Calculated properties

| Crystal | Space group | Functional | Main component V$_{zz}$ of the EFG tensor at La [×10²¹ V/m²] | EFG asymmetry parameter η at the La site | abs(C$_Q$) for La [MHz] | Frequency of the uppermost La NQR line [MHz] | Main component V$_{zz}$ of the EFG tensor at Ni [×10²¹ V/m²] | EFG asymmetry parameter η at the Ni site |
|---|---|---|---|---|---|---|---|---|
| LaNiRhAsP | P4/nmm | r²SCAN | 0.05 | 0.00 | 0.260 | 0.056 | -0.55 | 0.00 |